Calculated properties

formula & symmetry & method & CBM effective mass [m0] \\
\hline
MgZnV$_4$O$_{10}$ & Amm2 & r2SCAN+U & 6.40 \\
Cs$_6$AtBr$_5$ & C2/m & r2SCAN+rVV10 & 0.37 \\